Computed values

At the optB88-vdW level, a neutral In-on-Rh antisite in Y3Rh3In2 (P63/mcm) (32-atom cell) shows a DOS near EF (about ±0.4 eV) of 0.658 states/eV per atom.
At the DFT (r2SCAN) level, a (110) surface slab of Rb₃Bi (thickness ≈ 10 Å, Na substituted for the outermost Rb) shows a DOS near EF (about ±0.2 eV) of 0.539 states/eV per atom.
At the hybrid DFT (HSE06) level, CuInO₃(112̄0) (R3m, no. 160) (film 6.8 angstroms in thickness) shows a theoretical lowest direct bandgap of 1.053 eV.
According to hybrid DFT (HSE06), Pd substituting for In in Nb3In (Pm-3n) (1 in 8) has a DOS near EF (about ±0.4 eV) of 0.930 states/eV per atom.
At the hybrid DFT (HSE06) level, I substituting for Te (site 3 of 4) in NbMo2Se2Te4 (P3m1) (1 in 16) (remark: doubtful: the cells may differ in a second way, such as a distortion that only some of them made, so their differences needn't come from the stated change) shows a DOS near EF (about ±0.4 eV) of 0.301 states/eV per atom.
At the DFT (r2SCAN) level, Ba₈Au₂P(1 1 0) (C2/m, no. 12) (film 15.9 angstroms in thickness) shows a DOS near EF (about ±0.2 eV) of 1.030 states/eV per atom.
At the DFT-LDA level, a neutral W vacancy defect (VW) in scheelite-type BaWO₄ (I4₁/a, no. 88) (24-atom cell, μi = μi(pure element)) (remark: doubtful: it includes the strain energy of another functional's geometry) shows a defect formation energy of 17.88 eV.
At the DFT (r2SCAN) level, a Nb substitutional on Sn (NbSn) in Ca₂SnO₄ (Pbam, no. 55) (1 out of 4) shows an energy of substitution of -2.61 eV.